- monoclinic Be3MgO4 (Cm, monoclinic): PBE0@PBE computed smallest direct gap 7.996 eV